Simulation summary

DFT-PBEsol predicts that BiSrSbO₆(112̄0) surface (P312, #149) (10.9 Å film) has a surface energy of 1.11 J/m².
rev-vdW-DF2 predicts that a thin (001)-oriented layer of CaRb₂H₄ (about 15 Å thick) has an electron affinity of 1.23 eV.
DFT-PBEsol gives Si substituting for In in SbIn2Bi3 (P-6m2) (1 in 8) a density of states within about 0.4 eV of the Fermi level of 0.555 states/eV per atom.
MACE-MPA-0+D3(BJ) (machine-learned potential) gives CuCsO(100) surface (Cmcm, #63) (11.8 Å film) a surface energy of 0.35 J/m².
MACE-MPA-0 (machine-learned potential) predicts that Hg₇RbK (P3m1, #156) has a volume of 33.3 Å³ per atom.
DFT-PBE gives NbZr(001) surface (P2₁/m, #11) (5.7 Å film) a density of states within about 0.2 eV of the Fermi level of 1.623 states/eV per atom.
When SiC (P63mc) is measured, the band gap is 3.3 eV (2H, indirect). hybrid DFT (HSE06) gives 2H-silicon carbide a calculated widest gap near the Fermi level of 3.182 eV and a calculated gap between filled and empty levels of 3.182 eV.
HSE06@PBE predicts that a two-dimensional crystal of ordered Sn₀.₅Ge₀.₅S (P2₁/m, #11) (1 layer) has an electron affinity of 3.61 eV.